Simulation summary

With r²SCAN, we obtain for RhCo2Ni2Al5 in P4/mmm an energy of formation of -0.72 eV/atom. With r2SCAN+SOC, we obtain for BaAg2GaGe in P4/nmm (remark: doubtful: it includes the strain energy of another functional's geometry) an energy of formation of -0.31 eV/atom.